DFT results

Within harmonic transition-state theory on rev-vdW-DF2, the reaction Ti(CH3)2* → Ti(CH3)* + CH3* on Al-terminated Al3Ti(110) (remark: this method missed its lab check on barriers) is found to have a 200 °C forward rate constant, log10(k/s⁻¹) of 2.2, a 300 °C forward rate constant, log10(k/s⁻¹) of 4.2, a 400 °C forward rate constant, log10(k/s⁻¹) of 5.5 and a log10(k$_{rev}$/s⁻¹) at 300 °C, per site at unit coverages of 9.0.
Within harmonic transition-state theory on r²SCAN+rVV10//rev-vdW-DF2, the reaction Mo((CH3)3CNH)((CH3)3CN)(NH2)* → Mo((CH3)3CN)(NH2)* + (CH3)3CNH* on Mo/N-terminated β-Mo2N(001) (remark: the same calculation in rev-vdW-DF2 missed its lab check on barriers; the program warned about an electronic state) is found to have a 200 °C forward rate constant, log10(k/s⁻¹) of 6.5, a 300 °C forward rate constant, log10(k/s⁻¹) of 7.8, a 400 °C forward rate constant, log10(k/s⁻¹) of 8.7 and a log10(k$_{rev}$/s⁻¹) at 300 °C, per site at unit coverages of 6.3.
the reaction SiH2F* → SiH2* + F* on Mo(321) was studied in harmonic transition-state theory on optB88-vdW//rev-vdW-DF2 (remark: the same calculation in rev-vdW-DF2 missed its lab check on barriers), where its 200 °C forward rate constant, log10(k/s⁻¹) equals 6.5, its 300 °C forward rate constant, log10(k/s⁻¹) equals 7.7, its 400 °C forward rate constant, log10(k/s⁻¹) equals 8.5 and its log10(k$_{rev}$/s⁻¹) at 300 °C, per site at unit coverages equals 3.9.
the reaction Ni(iPr-dad)* → Ni* + iPr-dad* on Ni(111) (iPr-dad: 1,4-diisopropyl-1,4-diazabutadiene) was studied in harmonic transition-state theory on r²SCAN+rVV10//rev-vdW-DF2 (remark: the same calculation in rev-vdW-DF2 missed its lab check on barriers), where its 200 °C forward rate constant, log10(k/s⁻¹) equals 6.0, its 300 °C forward rate constant, log10(k/s⁻¹) equals 7.1, its 400 °C forward rate constant, log10(k/s⁻¹) equals 8.0 and its log10(k$_{rev}$/s⁻¹) at 300 °C, per site at unit coverages equals 9.3.